Computed values

Within r2SCAN, Sc₄SnCN₂ (P3m1, trigonal) is found to have a ρ_calc of 4.78 g/cc, an energy above the convex hull of competing phases of 53 meV per atom, a cohesion energy of 5.98 eV atom⁻¹ and an electronic density of states at the Fermi level N(E_F) of 0.24 per eV per atom. Nb₂Sb₃S₄Cl (P6̄m2, hexagonal) was studied in vdW-DF-cx, where its ρ_calc equals 5.53 g/cc, its energy above the convex hull of competing phases equals 53 meV per atom and its electronic density of states at the Fermi level N(E_F) equals 0.21 per eV per atom. LaBiO₂Cl₂ (P4/nmm, tetragonal) was studied in r2SCAN, where its ρ_calc equals 6.47 g/cc, its energy above the convex hull of competing phases equals 19 meV per atom and its cohesion energy equals 4.86 eV atom⁻¹. Within r2SCAN+rVV10, Ag₂HgAs₂ (Cmcm, orthorhombic) is found to have a ρ_calc of 7.59 g/cc and a cohesion energy of 2.53 eV atom⁻¹. rubidium graphite (RbC₈) (P6/mmm, hexagonal) was studied in r2SCAN, where its ρ_calc equals 2.48 g/cc, its energy above the convex hull of competing phases equals 5 meV per atom, its cohesion energy equals 6.90 eV atom⁻¹ and its electronic density of states at the Fermi level N(E_F) equals 0.24 per eV per atom. Pb₄Bi₂O₇ (Fmm2, orthorhombic) was studied in r2SCAN+rVV10, where its ρ_calc equals 9.01 g/cc, its energy above the convex hull of competing phases equals 69 meV per atom and its cohesion energy equals 4.11 eV atom⁻¹. Within PBE, Ti₂RuSn (Fm3̄m, cubic) is found to have a ρ_calc of 7.74 g/cc, an energy above the convex hull of competing phases of 324 meV per atom, a cohesion energy of 5.35 eV atom⁻¹ and an electronic density of states at the Fermi level N(E_F) of 1.96 per eV per atom. Within r2SCAN, Mg₂GeS₂Cl₂ (P2₁/m, monoclinic) is found to have a ρ_calc of 2.54 g/cc, an energy above the convex hull of competing phases of 58 meV per atom and a cohesion energy of 3.71 eV atom⁻¹.